Compound & Symmetry & Method & Mean distance from the Zn site to its 7 nearest neighbours [Å] \\
\hline
monoclinic MgZnAsO4F & C2/c & HSE06 & 2.391 \\